Formula & Space group & System & Functional & Surface energy [J/m2] \\
\hline
cubic intermetallic VW$_3$ & Fm$\bar{3}$m, No. 225 & (211) slab & DFT (r2SCAN) & 3.73 \\
Nb3B2 & P4/mbm & (310) surface & DFT (r2SCAN) & 3.39 \\
Zn3BeS4 & R3m & (11-20) surface & DFT (r2SCAN) & 0.49 \\
Th2Zn17-type Sm2Fe15Al2 & R-3m & (11-23) surface & DFT (r2SCAN) & 1.90 \\
K2NaOBr & P4/mmm & (100) surface & DFT (r2SCAN) & 0.25 \\
TaW3 & Fm-3m & (110) surface & DFT (r2SCAN) & 3.38 \\
Y2Ir2Si & C2/c & (110) surface & DFT (r2SCAN) & 1.51 \\
tetragonal LaRh$_2$B$_2$C & I4/mmm, No. 139 & (101) slab & DFT (r2SCAN) & 1.88 \\
orthorhombic AgSn$_2$Te$_3$ (silver tin telluride) & Immm, No. 71 & (112) slab & DFT (r2SCAN) & 0.29 \\
monoclinic Sc$_2$BeSi (scandium beryllium silicide) & P2$_1$/m, No. 11 & (100) slab & DFT (r2SCAN) & 1.07 \\
trigonal CaBeSbH & P3m1, No. 156 & (11$\bar{2}$0) slab & DFT (r2SCAN) & 0.79 \\
orthorhombic ordered Ga$_{0.2}$Al$_{0.8}$Sb & Imm2, No. 44 & (110) slab & DFT (r2SCAN) & 0.76 \\